DFT results

Within r2SCAN+rVV10, an unsupported 5-cation-layer (111) slab cleaved from ferroelectric o-ZrO2 (Pca21) (polarization along c, 1 F⁻ adsorbed on the positive surface and 1 O replaced by F on the negative surface per 46 Å² cell) (remark: not checked against measurements) is found to have a polar displacement in the film's middle as a share of the bulk's (along the bulk's direction) of 102 %, a polar displacement of the cations relative to the anions in the film's middle (in-plane magnitude) of 0.234 Å and a polar displacement of the cations relative to the anions in the film's middle (toward the positive face) of 0.181 Å.
a free-standing (101) film of 8 cation layers cut from polar orthorhombic (Pca21) HfO2 (polar axis c, with 3 × (O added as a peroxide) on each face per 36 Å² cell) was studied in r2SCAN+rVV10 (remark: not checked against measurements; it may have no barrier to the lower form; only metastable), where its polar displacement in the film's middle as a share of the bulk's (along the bulk's direction) equals 58 %, its polar displacement of the cations relative to the anions in the film's middle (in-plane magnitude) equals 0.165 Å and its polar displacement of the cations relative to the anions in the film's middle (toward the positive face) equals 0.070 Å.